Computed values

Task: estimate the PBE+D3(BJ) result for ordered GaSe₀.₅S₀.₅ (space group P3m1) (+2% uniaxial strain along [1-100], other dimensions held).
Answer: mean nearest-neighbour distance 2.425 Å, d_min(S–first shell) 2.389 Å and distance from S to its farthest first-shell neighbor 2.404 Å